Calculated properties

compound; space group; functional; remark; RPA mean reaction energy for full H2 release [eV per molecule]
trigonal AlLiRb2H6; #164; the RPA on a reaction (on r2SCAN's orbitals); -; 1.07
rhombohedral CaLiH3; #167; the RPA on a reaction (on r2SCAN's orbitals, with some energies from r2SCAN); from its rivals; 1.85